Computed values

compound & symmetry & system & functional & mean atomic volume [A^3/atom] \\
\hline
YMgRh$_{2}$Ge$_{2}$ & P-3m1 & - & r2SCAN+SOC & 17.4 \\
AlGaSe$_{5}$ & I-4 & external pressure of 1.5 GPa & DFT-r2SCAN & 23.9 \\
CoNb & P4/mmm & - & SOGGA & 13.5 \\
HfMo$_{2}$Si$_{6}$ & C222 & - & DFT-PBEsol & 14.0 \\
In$_{4}$BP$_{2}$Sb$_{3}$ & R3m & - & DFT-HSE06 & 27.7 \\
LaPbSbO$_{6}$ & P312 & +1% biaxial strain parallel to (11-20) & PET-MAD-S 1.6 (machine-learned potential) & 15.1 \\
Ag3AlGa2O6 & C2/m & - & MS-PBEl & 11.9 \\
LaZrNbO$_{6}$ & P312 & - & DFT-PBEsol & 14.2 \\